monoclinic hafnium oxide, (Va$_{\mathrm{O}}$–Va$_{\mathrm{O}}$) defect complex, charge +1, spin 1/2, on the O site with 4 Hf at a mean 2.20 Å and the O site with 3 Hf at a mean 2.08 Å, about C1 symmetry, nucleus: Hf with 6 O at 2.03 to 2.23 Å, 5.19 Å from the atom with the most spin by PBEsol on HSE06 geometries (remark: hardly checked against measurements for such a metal; the orbital term is left out, and may be large; the isotropic part lacks core polarization) -> isotropic component of the ¹⁷⁷Hf hyperfine tensor 10.7 MHz, axial part (A∥ − A$_{iso}$)/2 of the ¹⁷⁷Hf hyperfine tensor 1.67 MHz